Computed values

Compound & Space group & Case & Method & Remark & Result \\
\hline
tetragonal Fe$_{2}$Pt$_{3}$Ni$_{3}$ & P4mm, no. 99 & +0.75% biaxial strain in the (001) plane & MACE-MPA-0 (machine-learned potential) & - & energy relative to the unstrained structure 1.261 meV per atom; average in-plane stress (tensile positive) 1.996 GPa \\
Ge2CO2 & - & sheet, -1.5% biaxial strain in its plane & GGA-PBEsol & - & energy relative to the unstrained structure 5.505 meV per atom; mean in-plane stress (σ$_{xx}$ + σ$_{yy}$)/2 (negative in compression) -2.932 N/m \\
GeHfO$_{10}$W$_{2}$ & Pmm2, No. 25 & biaxially strained by -3% in the (001) plane, cell otherwise fixed & GGA-PBEsol & doubtful & energy relative to the unstrained structure 35.71 meV per atom \\
hcp Ag & P63/mmc & -1.5% biaxial strain in the (0001) plane & GGA-PBEsol & doubtful & energy relative to the unstrained structure 5.407 meV per atom \\
Ge9Si5 & R3m & -1.6% biaxial strain in the (0001) plane & GFN1-xTB (tight binding) & - & energy relative to the unstrained structure 5.915 meV per atom; average in-plane stress (tensile positive) -2.558 GPa \\
Cd5Se2Te3 & R3m & +2.25% shear strain between [1-100] and [11-20] & PET-OMAD-S (machine-learned potential) & - & energy relative to the unstrained structure 0.752 meV per atom; shear stress τ 0.351 GPa \\
trigonal In$_{2}$AlP$_{3}$ & P3m1, no. 156 & +2% biaxial strain in the (11-20) plane, other dimensions held & GGA-PBE & - & energy relative to the unstrained structure 9.293 meV per atom; average in-plane stress (tensile positive) 2.936 GPa \\
tetragonal TiSiO$_{4}$ & I-4, no. 82 & +0.5% biaxial strain in the (110) plane & rigid-ion Morse (force field) & - & energy relative to the unstrained structure 0.277 meV per atom; average in-plane stress (tensile positive) 0.442 GPa \\
orthorhombic AgCuAu$_{2}$Sn$_{2}$ & Cmcm, no. 63 & +2.4% biaxial strain in the (001) plane & GGA-PBE & doubtful & energy relative to the unstrained structure 6.610 meV per atom \\
orthorhombic Pt$_{2}$AgZn & Pmmm, no. 47 & -1% biaxial strain in the (100) plane & PET-MAD-S 1.6 (machine-learned potential) & - & energy relative to the unstrained structure 1.950 meV per atom; average in-plane stress (tensile positive) -2.068 GPa \\
rhombohedral Ge$_{7}$Si$_{3}$ & R3m, no. 160 & +3% uniaxial strain along [0001] & GFN1-xTB (tight binding) & - & energy relative to the unstrained structure 7.140 meV per atom; axial stress under uniaxial loading (tensile positive) 3.152 GPa \\
Sc4InB2N7 & Cm & -0.5% biaxial strain in the (001) plane & SevenNet-0 (machine-learned potential) & - & energy relative to the unstrained structure 0.389 meV per atom; average in-plane stress (tensile positive) -1.033 GPa \\
Ge & Ia-3 & +3% biaxial strain in the (110) plane, other dimensions held & Tersoff (force field) & - & energy relative to the unstrained structure 18.62 meV per atom; average in-plane stress (tensile positive) 4.437 GPa \\
Cd4SSe2Te & P3m1 & +1% biaxial strain in the (0001) plane & PET-OMat-S (machine-learned potential) & - & energy relative to the unstrained structure 1.459 meV per atom; average in-plane stress (tensile positive) 0.722 GPa \\
β′-AgZn & - & +1.5% uniaxial strain along [110] & GGA-PBEsol & doubtful: the k-mesh, or the interpolation on it, may be too coarse & energy relative to the unstrained structure -1.542 meV per atom; axial stress under uniaxial loading (tensile positive) 0.000 GPa \\
MgZnO2 & P-4m2 & +1% biaxial strain in the (001) plane & rigid-ion Morse (force field) & - & energy relative to the unstrained structure 0.465 meV per atom; average in-plane stress (tensile positive) 0.610 GPa \\
MnFeCo2 & P4mm & +1% uniaxial strain along [100], other dimensions held & MEAM (force field) & - & energy relative to the unstrained structure 0.976 meV per atom; axial stress under uniaxial loading (tensile positive) 2.676 GPa \\
tetragonal ZrNb$_{5}$CN$_{5}$ & P4mm, no. 99 & +1.6% uniaxial strain along [001] & GGA-PBEsol & doubtful & energy relative to the unstrained structure 3.816 meV per atom \\
tetragonal LaYAl$_{2}$O$_{6}$ & I-42m, no. 121 & -1.2% biaxial strain in the (001) plane & GGA-PBEsol & - & energy relative to the unstrained structure 3.531 meV per atom; average in-plane stress (tensile positive) -4.479 GPa \\
GeSe$_{2}$ & - & two-dimensional crystal, +1.6% biaxial strain in its plane & CHGNet 0.3.0 (machine-learned potential) & - & energy relative to the unstrained structure 1.712 meV per atom; mean in-plane stress (σ$_{xx}$ + σ$_{yy}$)/2 (negative in compression) 0.263 N/m \\
spinel MgGa$_{2}$O$_{4}$ & - & -3% biaxial strain in the (001) plane & GFN1-xTB (tight binding) & - & energy relative to the unstrained structure 6.316 meV per atom; average in-plane stress (tensile positive) -3.253 GPa \\
beta-Ga$_{2}$O$_{3}$ & - & +3% uniaxial strain along [010], other dimensions held & GFN1-xTB (tight binding) & - & energy relative to the unstrained structure 6.447 meV per atom; axial stress under uniaxial loading (tensile positive) 6.006 GPa \\
trigonal CdZnSe$_{2}$ & P3m1, no. 156 & +1% biaxial strain in the (0001) plane, other dimensions held & Stillinger-Weber (force field) & - & energy relative to the unstrained structure 2.410 meV per atom; average in-plane stress (tensile positive) 1.510 GPa \\
rhombohedral Sn$_{4}$C$_{3}$Ge & R3m, no. 160 & +1.6% biaxial strain in the (0001) plane & DFT-LDA & doubtful & energy relative to the unstrained structure 5.004 meV per atom \\
rhombohedral Hf$_{6}$NbC$_{4}$N$_{3}$ & R3m, no. 160 & +2% biaxial strain in the (11-20) plane, other dimensions held & PET-OMAD-S (machine-learned potential) & - & energy relative to the unstrained structure 16.61 meV per atom; average in-plane stress (tensile positive) 10.87 GPa \\
h-BN & P63/mmc & +1.5% uniaxial strain along [1-100] & rev-vdW-DF2 & - & energy relative to the unstrained structure 5.098 meV per atom; axial stress under uniaxial loading (tensile positive) 12.16 GPa \\
monoclinic CoCuAl$_{5}$ & Cm, no. 8 & -0.5% biaxial strain in the (010) plane & PET-OMat-S (machine-learned potential) & - & energy relative to the unstrained structure 0.339 meV per atom; average in-plane stress (tensile positive) -0.735 GPa \\
tetragonal FePtNi$_{3}$ & I4mm, no. 107 & -1% biaxial strain in the (001) plane & EAM (force field) & - & energy relative to the unstrained structure 0.272 meV per atom; average in-plane stress (tensile positive) -0.439 GPa \\
tetragonal WMoO$_{6}$ & I4/mmm, no. 139 & +0.75% biaxial strain in the (100) plane & GGA-PBEsol & - & energy relative to the unstrained structure 1.507 meV per atom; average in-plane stress (tensile positive) 2.754 GPa \\
chalcopyrite CuInTe$_{2}$ & - & +2.25% biaxial strain in the (110) plane & PET-MAD-S 1.6 (machine-learned potential) & - & energy relative to the unstrained structure 8.269 meV per atom; average in-plane stress (tensile positive) 1.876 GPa \\
BiSb3Se4Te2 & Pm & +2.4% biaxial strain in the (001) plane, other dimensions held & PBE+D3 & - & energy relative to the unstrained structure 9.341 meV per atom; average in-plane stress (tensile positive) 1.997 GPa \\
monoclinic Hg$_{3}$ZnSe$_{2}$TeS & Pm, no. 6 & -2% biaxial strain in the (001) plane & Stillinger-Weber (force field) & - & energy relative to the unstrained structure 6.594 meV per atom; average in-plane stress (tensile positive) -1.992 GPa \\